Calculated properties

According to r2SCANh, ZrAg16Si7S24 (space group P1) has a formation energy from the elements of -0.54 eV atom⁻¹.